1. CoCl2/Al(CH3)3 thermal ALD of CoAl (CoCl2 dosed first) on Al/Co-terminated CoAl(110), doses: 10 Pa for 2 s then 100 Pa for 10 s, with 5 s purges: a mean-field microkinetic model on rev-vdW-DF2 (worse than guessing on published processes) (remark: this model missed its lab check; growth from the precursor alone may be false; no growth of CoAl, with solid C favoured; that may be false, as this functional puts deposition too far uphill) net Al atom uptake per ALD cycle at 300 °C 0.00 atoms/nm², net Co atom uptake per ALD cycle at 300 °C 0.00 atoms/nm²
2. three-pulse thermal ALD process for NiAl with Ni(CH2CHCH2)2 first, AlI3 second and H2 third on Al- and Ni-co-terminated NiAl(110), doses: 10 Pa for 2 s then 100 Pa for 10 s then 100 Pa for 10 s, with 5 s purges: a mean-field microkinetic model on RPBE//rev-vdW-DF2 (worse than guessing on published processes) (remark: this model missed its lab check; growth from the precursor alone may be false; the model has no sink for the precursor's carbon, so any that stays limits growth; no growth of NiAl; that may be false, as this functional puts deposition too far uphill) net Al atom uptake per ALD cycle at 100 °C 0.00 atoms/nm², net Ni atom uptake per ALD cycle at 100 °C 0.00 atoms/nm², net Al atom uptake per ALD cycle at 200 °C 0.00 atoms/nm², net Ni atom uptake per ALD cycle at 200 °C 0.00 atoms/nm², net Al atom uptake per ALD cycle at 300 °C 0.00 atoms/nm², net Ni atom uptake per ALD cycle at 300 °C 0.00 atoms/nm²